Relaxed structures from a DFT study of SiH3 adsorbed on Ni/Si-terminated NiSi(111) precovered with 1.7 CH2CHCH2 per nm²

They can include metastable forms and reference structures, such as a clean host or a free molecule. Learned potentials proposed many of the starting structures, and made any amorphous part.

A slab (C6H13Ni42Si49), relaxed in rev-vdW-DF2 with the first 51 atoms held:
110
Lattice="12.2077 0 0 -3.6401 9.4845 0 0 0 25" pbc="T T F"
Si 10.925 0.632 6
Si 5.643 3.794 6
Si 0.36 6.955 6
Ni 10.224 2.833 6.214
Ni 4.942 5.995 6.214
Ni -0.341 9.156 6.214
Si 5.426 0.475 6.349
Si 0.144 3.637 6.349
Si 7.069 6.798 6.349
Si 1.746 1.488 6.425
Si 8.671 4.65 6.425
Si 3.389 7.811 6.425
Ni 3.874 2.291 6.56
Ni -1.409 5.453 6.56
Ni 5.516 8.614 6.56
Si 8.455 1.331 6.774
Si 3.172 4.492 6.774
Si -2.11 7.654 6.774
Ni 6.365 2.25 7.511
Ni 1.083 5.412 7.511
Ni 8.008 8.573 7.511
Ni -0.119 1.743 7.78
Ni 6.806 4.905 7.78
Ni 1.523 8.066 7.78
Si 9.998 2.662 8.517
Si 4.716 5.824 8.517
Si -0.567 8.985 8.517
Ni 2.372 1.702 8.731
Ni 9.297 4.863 8.731
Ni 4.015 8.025 8.731
Si 6.102 0.357 8.942
Si 4.499 2.505 8.866
Si 0.82 3.518 8.942
Si -0.783 5.667 8.866
Si 7.745 6.68 8.942
Si 6.142 8.828 8.866
Ni 8.229 1.16 9.077
Ni 2.947 4.321 9.077
Ni -2.336 7.483 9.077
Si 0.603 0.2 9.291
Si 7.528 3.361 9.291
Si 2.246 6.522 9.291
Ni 10.721 1.119 10.028
Ni 5.438 4.28 10.028
Ni 0.156 7.441 10.028
Ni 4.236 0.612 10.296
Ni -1.046 3.773 10.296
Ni 5.879 6.934 10.296
Si 2.147 1.531 11.033
Si 9.072 4.692 11.033
Si 3.789 7.854 11.033
Ni 6.722 0.585 11.236
Ni 8.349 6.884 11.244
Ni 1.446 3.747 11.258
Si 8.858 1.355 11.417
Si 3.59 4.531 11.409
Si -0.112 5.549 11.438
Si -1.721 7.662 11.425
Si 6.829 8.707 11.449
Si 5.191 2.379 11.468
Ni 0.416 0.02 11.576
Ni 7.326 3.176 11.578
Ni 2.041 6.338 11.595
Si -0.291 2.242 11.712
Si 1.371 8.561 11.73
Si 6.578 5.395 11.846
Ni 9.722 3.111 12.592
Ni 4.486 6.318 12.619
Ni -0.792 9.41 12.583
Ni 3.289 2.572 12.822
Ni -2.003 5.766 12.823
Ni 4.93 8.988 12.819
Si 6.545 0.307 13.645
Si 1.233 3.383 13.641
Si 8.189 6.625 13.603
Ni 5.783 2.534 13.693
Ni 0.465 5.597 13.652
Ni 7.53 8.884 13.65
Ni -0.54 1.908 13.842
Si 4.188 4.338 13.932
Ni 1.211 8.135 13.862
Si 1.077 0.415 14.022
Si 7.906 3.552 14.003
Si 2.569 6.321 13.993
Si -0.95 7.419 14.044
Si 9.597 1.1 14.103
Ni 6.323 5.164 14.112
Si 4.173 0.908 14.242
Si 5.823 7.488 14.227
Si -1.205 4.111 14.261
C 1.921 0.062 15.758
C 8.943 1.698 15.816
C 8.755 3.221 15.757
H 6.314 4.954 15.783
C -1.559 8.017 15.782
C 3.249 0.82 15.927
C 10.062 4.011 15.938
H -2.517 7.534 16.028
H 7.991 1.198 16.054
H 3.061 1.865 16.229
H 9.843 5.05 16.239
Si 5.841 6.41 16.258
H 1.204 0.391 16.532
H 8.018 3.55 16.512
H -0.81 7.699 16.531
H 9.684 1.409 16.584
H 3.877 0.353 16.706
H 10.691 3.562 16.726
H 4.577 6.115 16.997
H 6.946 6.78 17.195

A slab (C6H13Ni42Si49), relaxed in rev-vdW-DF2 with the first 51 atoms held:
110
Lattice="12.2077 0 0 -3.6401 9.4845 0 0 0 25" pbc="T T F"
Si 10.925 0.632 6
Si 5.643 3.794 6
Si 0.36 6.955 6
Ni 10.224 2.833 6.214
Ni 4.942 5.995 6.214
Ni -0.341 9.156 6.214
Si 5.426 0.475 6.349
Si 0.144 3.637 6.349
Si 7.069 6.798 6.349
Si 1.746 1.488 6.425
Si 8.671 4.65 6.425
Si 3.389 7.811 6.425
Ni 3.874 2.291 6.56
Ni -1.409 5.453 6.56
Ni 5.516 8.614 6.56
Si 8.455 1.331 6.774
Si 3.172 4.492 6.774
Si -2.11 7.654 6.774
Ni 6.365 2.25 7.511
Ni 1.083 5.412 7.511
Ni 8.008 8.573 7.511
Ni -0.119 1.743 7.78
Ni 6.806 4.905 7.78
Ni 1.523 8.066 7.78
Si 9.998 2.662 8.517
Si 4.716 5.824 8.517
Si -0.567 8.985 8.517
Ni 2.372 1.702 8.731
Ni 9.297 4.863 8.731
Ni 4.015 8.025 8.731
Si 6.102 0.357 8.942
Si 4.499 2.505 8.866
Si 0.82 3.518 8.942
Si -0.783 5.667 8.866
Si 7.745 6.68 8.942
Si 6.142 8.828 8.866
Ni 8.229 1.16 9.077
Ni 2.947 4.321 9.077
Ni -2.336 7.483 9.077
Si 0.603 0.2 9.291
Si 7.528 3.361 9.291
Si 2.246 6.522 9.291
Ni 10.721 1.119 10.028
Ni 5.438 4.28 10.028
Ni 0.156 7.441 10.028
Ni 4.236 0.612 10.296
Ni -1.046 3.773 10.296
Ni 5.879 6.934 10.296
Si 2.147 1.531 11.033
Si 9.072 4.692 11.033
Si 3.789 7.854 11.033
Ni 6.723 0.579 11.235
Ni 1.446 3.745 11.266
Ni 8.353 6.896 11.26
Si 8.851 1.339 11.43
Si 3.596 4.508 11.435
Si -0.109 5.547 11.434
Si -1.716 7.654 11.434
Si 5.198 2.375 11.492
Si 6.83 8.705 11.457
Ni 0.418 0.015 11.575
Ni 7.327 3.184 11.598
Ni 2.044 6.33 11.585
Si -0.29 2.235 11.712
Si 1.373 8.557 11.731
Si 6.598 5.395 11.753
Ni 9.731 3.094 12.588
Ni 4.484 6.303 12.589
Ni -0.789 9.402 12.58
Ni 3.294 2.575 12.831
Ni -1.998 5.75 12.825
Ni 4.954 8.944 12.832
Si 6.564 0.292 13.65
Si 1.239 3.36 13.649
Ni 0.48 5.579 13.64
Si 8.171 6.555 13.64
Ni 5.797 2.526 13.721
Ni 7.519 8.831 13.652
Ni -0.537 1.879 13.838
Ni 6.345 5.084 13.903
Ni 1.225 8.119 13.862
Si 1.065 0.37 14.025
Si 7.94 3.552 14.034
Si 4.219 4.336 14.009
Si 2.591 6.303 13.973
Si -0.934 7.398 14.04
Si 9.601 1.061 14.11
Si 4.183 0.902 14.238
Si -1.185 4.091 14.255
Si 5.832 7.343 14.268
C 1.932 0.033 15.755
C 8.969 1.687 15.827
C 8.794 3.212 15.771
C -1.538 7.99 15.78
C 3.256 0.798 15.921
C 10.108 3.992 15.943
H -2.493 7.5 16.027
H 8.017 1.196 16.076
H 3.065 1.841 16.226
H 9.899 5.03 16.253
H 1.215 0.357 16.532
H 8.063 3.545 16.531
H -0.788 7.676 16.529
H 9.712 1.393 16.591
Si 5.442 7.155 16.585
H 3.886 0.332 16.7
H 10.743 3.535 16.721
H 4.411 6.118 16.903
H 4.999 8.452 17.191
H 6.725 6.758 17.25

A slab (C6H13Ni42Si49), relaxed in rev-vdW-DF2 with the first 51 atoms held:
110
Lattice="12.2077 0 0 -3.6401 9.4845 0 0 0 25" pbc="T T F"
Si 10.925 0.632 6
Si 5.643 3.794 6
Si 0.36 6.955 6
Ni 10.224 2.833 6.214
Ni 4.942 5.995 6.214
Ni -0.341 9.156 6.214
Si 5.426 0.475 6.349
Si 0.144 3.637 6.349
Si 7.069 6.798 6.349
Si 1.746 1.488 6.425
Si 8.671 4.65 6.425
Si 3.389 7.811 6.425
Ni 3.874 2.291 6.56
Ni -1.409 5.453 6.56
Ni 5.516 8.614 6.56
Si 8.455 1.331 6.774
Si 3.172 4.492 6.774
Si -2.11 7.654 6.774
Ni 6.365 2.25 7.511
Ni 1.083 5.412 7.511
Ni 8.008 8.573 7.511
Ni -0.119 1.743 7.78
Ni 6.806 4.905 7.78
Ni 1.523 8.066 7.78
Si 9.998 2.662 8.517
Si 4.716 5.824 8.517
Si -0.567 8.985 8.517
Ni 2.372 1.702 8.731
Ni 9.297 4.863 8.731
Ni 4.015 8.025 8.731
Si 6.102 0.357 8.942
Si 4.499 2.505 8.866
Si 0.82 3.518 8.942
Si -0.783 5.667 8.866
Si 7.745 6.68 8.942
Si 6.142 8.828 8.866
Ni 8.229 1.16 9.077
Ni 2.947 4.321 9.077
Ni -2.336 7.483 9.077
Si 0.603 0.2 9.291
Si 7.528 3.361 9.291
Si 2.246 6.522 9.291
Ni 10.721 1.119 10.028
Ni 5.438 4.28 10.028
Ni 0.156 7.441 10.028
Ni 4.236 0.612 10.296
Ni -1.046 3.773 10.296
Ni 5.879 6.934 10.296
Si 2.147 1.531 11.033
Si 9.072 4.692 11.033
Si 3.789 7.854 11.033
Ni 6.723 0.579 11.234
Ni 1.445 3.745 11.266
Ni 8.353 6.896 11.261
Si 8.851 1.34 11.43
Si 3.596 4.507 11.435
Si -0.109 5.547 11.434
Si -1.717 7.653 11.434
Si 5.198 2.375 11.492
Si 6.83 8.705 11.456
Ni 0.418 0.015 11.575
Ni 7.327 3.184 11.598
Ni 2.044 6.33 11.585
Si -0.291 2.235 11.712
Si 1.373 8.557 11.731
Si 6.599 5.395 11.754
Ni 9.731 3.094 12.588
Ni 4.484 6.303 12.588
Ni -0.789 9.401 12.58
Ni 3.294 2.574 12.831
Ni -1.998 5.75 12.825
Ni 4.954 8.943 12.83
Si 6.564 0.291 13.649
Si 1.239 3.359 13.649
Ni 0.48 5.578 13.64
Si 8.17 6.555 13.642
Ni 5.796 2.526 13.721
Ni 7.518 8.83 13.651
Ni -0.537 1.878 13.838
Ni 6.345 5.084 13.905
Ni 1.225 8.118 13.861
Si 1.065 0.369 14.026
Si 7.939 3.552 14.033
Si 4.219 4.336 14.008
Si 2.592 6.303 13.974
Si -0.933 7.397 14.04
Si 9.6 1.06 14.108
Si 4.183 0.901 14.238
Si -1.185 4.09 14.255
Si 5.829 7.343 14.269
C 1.933 0.031 15.756
C 8.967 1.685 15.824
C 8.793 3.21 15.771
C -1.538 7.987 15.78
C 3.257 0.794 15.922
C 10.108 3.988 15.943
H -2.494 7.497 16.027
H 8.013 1.194 16.071
H 3.068 1.836 16.229
H 9.9 5.026 16.256
H 1.217 0.355 16.533
H 8.062 3.542 16.531
H -0.788 7.673 16.528
H 9.707 1.388 16.59
Si 5.407 7.178 16.582
H 3.889 0.326 16.698
H 10.743 3.528 16.72
H 4.448 6.075 16.906
H 4.856 8.451 17.15
H 6.701 6.89 17.281

A slab (C6H13Ni42Si49), relaxed in rev-vdW-DF2 with the first 51 atoms held:
110
Lattice="12.2077 0 0 -3.6401 9.4845 0 0 0 25" pbc="T T F"
Si 10.925 0.632 6
Si 5.643 3.794 6
Si 0.36 6.955 6
Ni 10.224 2.833 6.214
Ni 4.942 5.995 6.214
Ni -0.341 9.156 6.214
Si 5.426 0.475 6.349
Si 0.144 3.637 6.349
Si 7.069 6.798 6.349
Si 1.746 1.488 6.425
Si 8.671 4.65 6.425
Si 3.389 7.811 6.425
Ni 3.874 2.291 6.56
Ni -1.409 5.453 6.56
Ni 5.516 8.614 6.56
Si 8.455 1.331 6.774
Si 3.172 4.492 6.774
Si -2.11 7.654 6.774
Ni 6.365 2.25 7.511
Ni 1.083 5.412 7.511
Ni 8.008 8.573 7.511
Ni -0.119 1.743 7.78
Ni 6.806 4.905 7.78
Ni 1.523 8.066 7.78
Si 9.998 2.662 8.517
Si 4.716 5.824 8.517
Si -0.567 8.985 8.517
Ni 2.372 1.702 8.731
Ni 9.297 4.863 8.731
Ni 4.015 8.025 8.731
Si 6.102 0.357 8.942
Si 4.499 2.505 8.866
Si 0.82 3.518 8.942
Si -0.783 5.667 8.866
Si 7.745 6.68 8.942
Si 6.142 8.828 8.866
Ni 8.229 1.16 9.077
Ni 2.947 4.321 9.077
Ni -2.336 7.483 9.077
Si 0.603 0.2 9.291
Si 7.528 3.361 9.291
Si 2.246 6.522 9.291
Ni 10.721 1.119 10.028
Ni 5.438 4.28 10.028
Ni 0.156 7.441 10.028
Ni 4.236 0.612 10.296
Ni -1.046 3.773 10.296
Ni 5.879 6.934 10.296
Si 2.147 1.531 11.033
Si 9.072 4.692 11.033
Si 3.789 7.854 11.033
Ni 6.727 0.586 11.194
Ni 8.375 6.885 11.229
Ni 1.441 3.754 11.266
Si 8.85 1.349 11.418
Si 3.588 4.506 11.401
Si -0.107 5.555 11.418
Si -1.707 7.676 11.435
Si 5.2 2.373 11.491
Si 6.829 8.688 11.479
Ni 0.408 0.019 11.57
Ni 7.321 3.186 11.598
Ni 2.041 6.359 11.621
Si -0.294 2.238 11.713
Si 6.6 5.403 11.777
Si 1.367 8.57 11.789
Ni 4.489 6.296 12.523
Ni 9.715 3.107 12.596
Ni -0.801 9.424 12.608
Ni 3.284 2.586 12.795
Ni -1.983 5.767 12.821
Ni 4.939 8.954 12.831
Si 6.563 0.4 13.561
Si 1.223 3.357 13.638
Ni 0.466 5.582 13.624
Si 8.192 6.578 13.62
Ni 5.775 2.574 13.742
Ni 7.483 8.847 13.688
Ni -0.565 1.892 13.838
Si 1.022 0.37 14.022
Si 7.926 3.592 14.044
Si 4.225 4.324 14.01
Ni 6.333 5.136 13.951
Si 2.631 6.127 14.001
Ni 1.234 8.216 13.991
Si 9.563 1.099 14.1
Si -0.93 7.43 14.052
Si 5.834 7.333 14.205
Si 4.109 0.998 14.269
Si -1.197 4.104 14.256
H 1.185 8.367 15.619
C 1.863 0.064 15.761
C 8.94 1.709 15.824
C 8.78 3.236 15.78
C -1.578 8.019 15.782
C 3.14 0.909 15.933
C 10.102 4.005 15.948
Si 2.52 7.499 15.878
H -2.537 7.528 16.012
H 7.982 1.227 16.07
H 2.865 1.947 16.189
H 9.903 5.043 16.264
H 3.561 8.461 16.355
H 1.125 0.362 16.527
H 8.055 3.572 16.542
H -0.844 7.708 16.549
H 9.683 1.397 16.582
H 10.739 3.539 16.721
H 3.771 0.52 16.752
H 1.984 6.734 17.052
